Within r2SCAN+SOC, Ba2Al3Si (No. 187) is found to have an E_f of -0.3 eV atom⁻¹.
Ta6CN5 (No. 38) was studied in DFT-PBEsol, where its E_f equals -1.2 eV atom⁻¹.
Be3Cd2Zn2Te7 (No. 160) was studied in PET-OMAD-S (machine-learned potential), where its E_f equals -0.3 eV atom⁻¹.
Within DFT-HSE06, CdIn2Se2Te2 (C2) is found to have an E_f of -0.6 eV atom⁻¹.
Cd2SSe (I-42d) was studied in DFT-r2SCAN, where its E_f equals -0.8 eV atom⁻¹.
Within DFT-r2SCAN, Zn2Cd2OTe3 (No. 5) is found to have an E_f of -0.7 eV atom⁻¹.
KCdCl2Br (No. 123) was studied in DFT-PBEsol, where its E_f equals -1.4 eV atom⁻¹.
Hf3ZrNb2N6 (No. 187) was studied in MS-PBEl, where its E_f equals -1.4 eV atom⁻¹.
Within optB88-vdW, gold cyanide (No. 183) is found to have an E_f of 0.3 eV atom⁻¹.
Zr2TaNb5O12 (No. 1) was studied in SevenNet-0 (machine-learned potential), where its E_f equals -2.6 eV atom⁻¹.
RbCN (Pmmn) was studied in PET-MAD-S 1.6+D3(BJ) (machine-learned potential), where its E_f equals -0.4 eV atom⁻¹. When RbCN (Fm-3m) is measured, the formation enthalpy is -117 kJ/mol (298.15 K).
NbRuNiAl (No. 216) was studied in RPA@PBEsol (remark: doubtful: it includes the strain energy of another functional's geometry), where its E_f equals -0.4 eV atom⁻¹.
BeZn2STeSe (No. 5) was studied in DFT-r2SCAN, where its E_f equals -0.8 eV atom⁻¹.
Within DFT-r2SCAN, CsRbCdCa2O4 (Cm) is found to have an E_f of -1.9 eV atom⁻¹.
BaLaTi2O5 (P4/mmm) was studied in vdW-DF2 (remark: doubtful: it includes the strain energy of another functional's geometry), where its E_f equals -3.3 eV atom⁻¹.
Zr2Sn (No. 139) was studied in DFT-r2SCAN, where its E_f equals -0.5 eV atom⁻¹.